Calculations on Rb2CdO2 (I4/mmm, tetragonal) with HSE yield a computed band gap of 3.03 eV.